At the DFT (PBEsol) level, TiZr3Ba4O12 (P4/mmm) shows a cell volume per atom of 14 Å^3/atom.
According to r2SCAN meta-GGA, ordered GaAs0.75P0.25 (P-43m) has a compression modulus of 78 GPa.
At the MACE-MPA-0 (machine-learned potential) level, Fe2AsCl (R3m) shows a lowest optical-branch frequency at the BZ center (negative for an imaginary mode) of 68.62 cm^-1.
According to DFT (PBEsol), GaAl3P2Sb2 (Cm) (remark: doubtful) has a m_e* of 0.32 m_e.
According to DFT (PBEsol), La4PdO7 (C2/m) (-0.5% uniaxial strain along [001]) has a calculated minimum vertical band gap of 0.819 eV.
According to r2SCAN+rVV10, SnFeLaBaO6 (Pc) (remark: not the ground state) has a m_e* of 2.19 m_e.
At the DFT (PBEsol) level, AlB4Sb5 (Imm2) shows a cell volume per atom of 20 Å^3/atom.
According to DFT-LDA, RhSrBa2Se6 (Fm-3m) has a DOS near E_F (about ±0.2 eV) of 1.404 states/eV per atom and a largest on-site spin moment of 0.000 μ_B.
According to DFT (PBEsol), Ba3Hf2S7 (I4/mmm) (+2.4% shear strain between [110] and [001]) has a m_e* of 0.23 m_e.
According to r2SCAN meta-GGA, Co7Rh (Fm-3m) ((001) plane strained biaxially by +4.5%) has a DOS near E_F (about ±0.2 eV) of 0.785 states/eV per atom, a spin polarization around the Fermi energy of -67.70 % and a largest on-site spin moment of 2.033 μ_B.
At the Stillinger-Weber (force field) level, Zn2HgS2Se (P3m1) shows a cell volume per atom of 22 Å^3/atom.
According to r2SCANh, ZnMgGeSiAs4 (I-4) (+2.4% [110] uniaxial strain) has a calculated minimum vertical band gap of 1.669 eV.
According to HSE06 hybrid DFT, InNbTaGe (P-3m1) (remark: doubtful: it relaxed to a cell whose proportions differ from the given one's by over 8%; without LO-TO splitting) has an ω_max(Γ) of 310 cm^-1.
At the r2SCAN+rVV10 level, PtC2O4 (P21/c) shows a median optical transition energy E_med of 6.771 eV.
At the DFT (PBEsol) level, Mo3Si5Ge (C2) shows a lowest optical-branch frequency at the BZ center (negative for an imaginary mode) of 166.4 cm^-1.
At the r2SCAN meta-GGA level, PdLa2BaO5 (P4/mbm) (remark: doubtful) shows a hole effective mass (harmonic mean over directions) of 3.901 m_e.